Computed values

r2SCAN run on Sr₂AlPaO₆ in I4/m finished: ρ = 6.60 g/cm3, cohesive energy Ec = 6.53 eV per atom
r2SCAN run on β-Ag₃VO₄ finished: ρ = 6.00 g/cm3, ΔE vs. competing phases = 37 meV per atom, cohesive energy Ec = 4.31 eV per atom
r2SCAN run on Mn₂Se₃ in R-3c finished: ρ = 5.45 g/cm3, ΔE vs. competing phases = 40 meV per atom, cohesive energy Ec = 3.55 eV per atom, total density of states (TDOS) at EF = 0.35 per eV per atom
r2SCAN+U run on Mn₃O₄(OH)₂ in Cm finished: ρ = 4.55 g/cm3, ΔE vs. competing phases = 6 meV per atom
r2SCAN run on PaOF₃ in C2/c finished: ρ = 6.77 g/cm3, ΔE vs. competing phases = 9 meV per atom, cohesive energy Ec = 6.34 eV per atom
r2SCAN run on ZrTa₂Ni₉ in I4/mmm finished: ρ = 11.04 g/cm3, ΔE vs. competing phases = 24 meV per atom, cohesive energy Ec = 5.64 eV per atom, total density of states (TDOS) at EF = 0.37 per eV per atom
r2SCAN+rVV10 run on NbNiTe2 in Pmna finished: ρ = 7.42 g/cm3, ΔE vs. competing phases = -35 meV per atom, cohesive energy Ec = 4.67 eV per atom, total density of states (TDOS) at EF = 0.49 per eV per atom
r2SCAN run on ZrFeP in Pnma finished: ρ = 6.77 g/cm3, ΔE vs. competing phases = 22 meV per atom, cohesive energy Ec = 5.60 eV per atom, total density of states (TDOS) at EF = 0.41 per eV per atom
r2SCAN+U+rVV10 run on Rb₂CrF₄ in P2₁/c finished: ρ = 3.89 g/cm3, ΔE vs. competing phases = 90 meV per atom
r2SCAN+rVV10 run on TlAuCl₂ in I4/mcm finished: ρ = 7.31 g/cm3, cohesive energy Ec = 2.96 eV per atom
r2SCAN+U run on LiFe₅O₈ in R-3m finished: ρ = 4.75 g/cm3, ΔE vs. competing phases = 15 meV per atom; vs lab value: Li0.5Fe2.5O4 (P4332): density 4.75 g/cm³ (ordered structure, x-ray)
r2SCAN run on Hf3Ta2Si3C in P63/mcm finished: ρ = 11.81 g/cm3, cohesive energy Ec = 7.17 eV per atom, total density of states (TDOS) at EF = 0.16 per eV per atom
PBE run on Cs₂TlPb₂ in C2/c finished: ρ = 5.25 g/cm3, ΔE vs. competing phases = 26 meV per atom, cohesive energy Ec = 2.05 eV per atom
PBE run on SrCrHO₂ in C222₁ finished: ρ = 4.86 g/cm3, ΔE vs. competing phases = 16 meV per atom, cohesive energy Ec = 4.66 eV per atom
PBE run on ScIrSi in Pnma finished: ρ = 9.12 g/cm3, ΔE vs. competing phases = -105 meV per atom, cohesive energy Ec = 6.48 eV per atom, total density of states (TDOS) at EF = 0.31 per eV per atom
r2SCAN run on GdBiV2O8 in I-4 finished: ρ = 6.63 g/cm3, ΔE vs. competing phases = 12 meV per atom, cohesive energy Ec = 5.87 eV per atom
r2SCAN run on RbLaEuF6 in P-62c finished: ρ = 5.76 g/cm3, ΔE vs. competing phases = 35 meV per atom, cohesive energy Ec = 5.35 eV per atom
PBE run on RbTlO in C2/m finished: ρ = 6.22 g/cm3, cohesive energy Ec = 2.89 eV per atom
r2SCAN+U run on LiZn2V3O8 in C2/m finished: ρ = 4.86 g/cm3, ΔE vs. competing phases = 14 meV per atom
r2SCAN run on CsH2AsO4 in Fdd2 finished: ρ = 3.55 g/cm3, ΔE vs. competing phases = -15 meV per atom, cohesive energy Ec = 3.92 eV per atom; vs lab value: CsH2AsO4 (I-42d): density 3.53 g/cm³ (single crystal)
r2SCAN+rVV10 run on CsICl₄ in I4/mcm finished: ρ = 3.02 g/cm3, ΔE vs. competing phases = 35 meV per atom, cohesive energy Ec = 2.31 eV per atom; vs lab value: CsICl4 (phase not stated): density 3.374 g/cm³ (263 K)
r2SCAN+rVV10 run on Ag₅AsS₄Br₂ in Amm2 finished: ρ = 5.53 g/cm3, ΔE vs. competing phases = 2 meV per atom, cohesive energy Ec = 3.09 eV per atom
r2SCAN+U run on Mn2VF6 in P-31m finished: ρ = 4.02 g/cm3, ΔE vs. competing phases = 38 meV per atom
r2SCAN+U run on SrCaFe₂O₆ in R32 finished: ρ = 5.02 g/cm3, ΔE vs. competing phases = 17 meV per atom, total density of states (TDOS) at EF = 0.12 per eV per atom